Computed values

According to HSE06, MgPdO3 (P21/c) has a HSE06 birefringence at 193 nm of 0.168 and a real part of the complex refractive index at 193 nm from HSE06 bands of 1.12. According to HSE06, tetragonal TiBi8F6 (P4/nmm) has a HSE06 birefringence at 193 nm of 0.262 and a real part of the complex refractive index at 193 nm from HSE06 bands of 0.66. According to HSE06, orthorhombic ZrInF5 (Cmce) (wavelength: 193) has a HSE06 birefringence at 193 nm of 1.276. At the HSE06 level, CaBiF6 (R-3) shows a HSE06 birefringence at 193 nm of 0.076 and a real part of the complex refractive index at 193 nm from HSE06 bands of 2.01. At the HSE06 level, monoclinic Al2ZnTe4 (Pc) shows a HSE06 birefringence at 193 nm of 0.209 and a real part of the complex refractive index at 193 nm from HSE06 bands of 1.93. At the HSE06 level, rhombohedral CsF3 (R-3m) (wavelength: 193) shows a HSE06 birefringence at 193 nm of 1.482. At the HSE06 level, monoclinic MoO3 (Pc) shows a HSE06 birefringence at 193 nm of 0.644 and a real part of the complex refractive index at 193 nm from HSE06 bands of 1.68. At the HSE06 level, Pb2FeOsO6 (I4mm) shows a HSE06 birefringence at 193 nm of 0.049 and a real part of the complex refractive index at 193 nm from HSE06 bands of 2.46.